{"compound": "Ag2RhBr6", "space_group": "No. 162", "method": "r2SCAN+rVV10", "⟨q_Bader⟩(Ag) [e]": 0.58, "⟨q_Bader⟩(Rh) [e]": 0.75, "⟨q_Bader⟩(Br) [e]": -0.32}
{"compound": "Ni2Cu7Zn3", "space_group": "I4/mmm", "method": "r2SCAN meta-GGA", "⟨q_Bader⟩(Ni) [e]": -0.17, "⟨q_Bader⟩(Cu) [e]": -0.06, "⟨q_Bader⟩(Zn) [e]": 0.25}
{"compound": "Ti3MnCu2Al3", "space_group": "No. 189", "method": "r2SCAN meta-GGA", "⟨q_Bader⟩(Ti) [e]": 1.11, "⟨q_Bader⟩(Mn) [e]": -1.88, "⟨q_Bader⟩(Cu) [e]": -1.45, "⟨q_Bader⟩(Al) [e]": 0.49}
{"compound": "Cs3Tl2MgBr9", "space_group": "P-3m1", "method": "r2SCAN+rVV10", "⟨q_Bader⟩(Cs) [e]": 0.87, "⟨q_Bader⟩(Tl) [e]": 0.91, "⟨q_Bader⟩(Mg) [e]": 1.71, "⟨q_Bader⟩(Br) [e]": -0.68}
{"compound": "Sc2AgSn3", "space_group": "No. 15", "method": "r2SCAN meta-GGA", "⟨q_Bader⟩(Sc) [e]": 1.39, "⟨q_Bader⟩(Ag) [e]": -0.26, "⟨q_Bader⟩(Sn) [e]": -0.84}
{"compound": "SbSCl9", "space_group": "No. 12", "method": "r2SCAN+rVV10", "⟨q_Bader⟩(Sb) [e]": 2.36, "⟨q_Bader⟩(S) [e]": 0.97, "⟨q_Bader⟩(Cl) [e]": -0.37}
{"compound": "BaPd2In2", "space_group": "No. 12", "method": "r2SCAN meta-GGA", "⟨q_Bader⟩(Ba) [e]": 1.30, "⟨q_Bader⟩(Pd) [e]": -0.79, "⟨q_Bader⟩(In) [e]": 0.15}
{"compound": "Ba3Pd4Al4", "space_group": "No. 63", "method": "r2SCAN meta-GGA", "⟨q_Bader⟩(Ba) [e]": 1.21, "⟨q_Bader⟩(Pd) [e]": -2.20, "⟨q_Bader⟩(Al) [e]": 1.29}
{"compound": "KBaI2Br", "space_group": "No. 63", "method": "r2SCAN+rVV10", "⟨q_Bader⟩(K) [e]": 0.85, "⟨q_Bader⟩(Ba) [e]": 1.52, "⟨q_Bader⟩(I) [e]": -0.78, "⟨q_Bader⟩(Br) [e]": -0.81}
{"compound": "Ca5Y", "space_group": "No. 10", "method": "r2SCAN meta-GGA", "⟨q_Bader⟩(Ca) [e]": 0.66, "⟨q_Bader⟩(Y) [e]": -2.79}
{"compound": "W2IrPt", "space_group": "Pmm2", "method": "r2SCAN meta-GGA", "⟨q_Bader⟩(W) [e]": 0.90, "⟨q_Bader⟩(Ir) [e]": -0.88, "⟨q_Bader⟩(Pt) [e]": -0.91}
{"compound": "La2PdPt4Ge3", "space_group": "No. 115", "method": "r2SCAN meta-GGA", "⟨q_Bader⟩(La) [e]": 1.70, "⟨q_Bader⟩(Pd) [e]": -0.31, "⟨q_Bader⟩(Pt) [e]": -0.99, "⟨q_Bader⟩(Ge) [e]": 0.29}
{"compound": "CaLa3Pd12", "space_group": "No. 123", "method": "r2SCAN meta-GGA", "⟨q_Bader⟩(Ca) [e]": 1.34, "⟨q_Bader⟩(La) [e]": 1.47, "⟨q_Bader⟩(Pd) [e]": -0.48}
{"compound": "Pd2CuSn", "space_group": "No. 59", "method": "r2SCAN meta-GGA", "⟨q_Bader⟩(Pd) [e]": -0.45, "⟨q_Bader⟩(Cu) [e]": 0.19, "⟨q_Bader⟩(Sn) [e]": 0.71}
{"compound": "LaMnN2", "space_group": "No. 1", "method": "r2SCAN meta-GGA", "⟨q_Bader⟩(La) [e]": 1.85, "⟨q_Bader⟩(Mn) [e]": 1.30, "⟨q_Bader⟩(N) [e]": -1.57}
{"compound": "YCrSe3", "space_group": "No. 62", "method": "r2SCAN meta-GGA", "⟨q_Bader⟩(Y) [e]": 1.97, "⟨q_Bader⟩(Cr) [e]": 1.25, "⟨q_Bader⟩(Se) [e]": -1.07}
{"compound": "CeCrS3", "space_group": "No. 62", "method": "r2SCAN meta-GGA", "⟨q_Bader⟩(Ce) [e]": 1.88, "⟨q_Bader⟩(Cr) [e]": 1.40, "⟨q_Bader⟩(S) [e]": -1.09}
{"compound": "BiAlO3", "space_group": "No. 62", "method": "r2SCAN meta-GGA", "⟨q_Bader⟩(Bi) [e]": 1.98, "⟨q_Bader⟩(Al) [e]": 2.59, "⟨q_Bader⟩(O) [e]": -1.53}
{"compound": "SrMgCd2F8", "space_group": "No. 10", "method": "r2SCAN meta-GGA", "⟨q_Bader⟩(Sr) [e]": 1.72, "⟨q_Bader⟩(Mg) [e]": 1.80, "⟨q_Bader⟩(Cd) [e]": 1.51, "⟨q_Bader⟩(F) [e]": -0.82}
{"compound": "Ca3AlN3", "space_group": "Cmce", "method": "r2SCAN meta-GGA", "⟨q_Bader⟩(Ca) [e]": 1.41, "⟨q_Bader⟩(Al) [e]": 2.42, "⟨q_Bader⟩(N) [e]": -2.22}
{"compound": "C9H15NO4", "space_group": "P-1", "method": "r2SCAN+rVV10", "⟨q_Bader⟩(C) [e]": 0.51, "⟨q_Bader⟩(H) [e]": 0.09, "⟨q_Bader⟩(O) [e]": -1.21, "⟨q_Bader⟩(N) [e]": -1.07}
{"compound": "Fr2Fe2Cl7", "space_group": "No. 8", "method": "r2SCAN+U+rVV10", "⟨q_Bader⟩(Fr) [e]": 0.90, "⟨q_Bader⟩(Fe) [e]": 1.44, "⟨q_Bader⟩(Cl) [e]": -0.67}
{"compound": "LaIrCuIn5", "space_group": "No. 44", "method": "r2SCAN meta-GGA", "⟨q_Bader⟩(La) [e]": 1.57, "⟨q_Bader⟩(Ir) [e]": -1.51, "⟨q_Bader⟩(Cu) [e]": -0.58, "⟨q_Bader⟩(In) [e]": 0.10}
{"compound": "La2CrVS6", "space_group": "No. 14", "method": "r2SCAN meta-GGA", "⟨q_Bader⟩(La) [e]": 1.95, "⟨q_Bader⟩(Cr) [e]": 1.41, "⟨q_Bader⟩(V) [e]": 1.55, "⟨q_Bader⟩(S) [e]": -1.14}
{"compound": "La2NI3", "space_group": "No. 12", "method": "r2SCAN+rVV10", "⟨q_Bader⟩(La) [e]": 1.84, "⟨q_Bader⟩(N) [e]": -1.72, "⟨q_Bader⟩(I) [e]": -0.65}
{"compound": "C10H13N5OS", "space_group": "C2", "method": "r2SCAN+rVV10", "⟨q_Bader⟩(C) [e]": 0.35, "⟨q_Bader⟩(H) [e]": 0.17, "⟨q_Bader⟩(O) [e]": -1.16, "⟨q_Bader⟩(N) [e]": -0.90, "⟨q_Bader⟩(S) [e]": -0.05}
{"compound": "CaAsN", "space_group": "No. 11", "method": "r2SCAN meta-GGA", "⟨q_Bader⟩(Ca) [e]": 1.49, "⟨q_Bader⟩(As) [e]": 0.18, "⟨q_Bader⟩(N) [e]": -1.67}
{"compound": "CaAuIn6", "space_group": "No. 123", "method": "r2SCAN meta-GGA", "⟨q_Bader⟩(Ca) [e]": 1.43, "⟨q_Bader⟩(Au) [e]": -1.10, "⟨q_Bader⟩(In) [e]": -0.05}
{"compound": "Fr3Sn2Br9", "space_group": "No. 164", "method": "r2SCAN+rVV10", "⟨q_Bader⟩(Fr) [e]": 0.87, "⟨q_Bader⟩(Sn) [e]": 1.43, "⟨q_Bader⟩(Br) [e]": -0.61}
{"compound": "C11H12N4O8Zn2", "space_group": "No. 2", "method": "r2SCAN+rVV10", "⟨q_Bader⟩(Zn) [e]": 1.38, "⟨q_Bader⟩(C) [e]": 0.89, "⟨q_Bader⟩(O) [e]": -1.25, "⟨q_Bader⟩(N) [e]": -1.30, "⟨q_Bader⟩(H) [e]": 0.22}
{"compound": "La2Pd4Al3", "space_group": "No. 64", "method": "r2SCAN meta-GGA", "⟨q_Bader⟩(La) [e]": 1.45, "⟨q_Bader⟩(Pd) [e]": -1.66, "⟨q_Bader⟩(Al) [e]": 1.25}
{"compound": "ScNb2Ru5B2", "space_group": "No. 65", "method": "r2SCAN meta-GGA", "⟨q_Bader⟩(Sc) [e]": 1.61, "⟨q_Bader⟩(Nb) [e]": 1.30, "⟨q_Bader⟩(Ru) [e]": -0.72, "⟨q_Bader⟩(B) [e]": -0.30}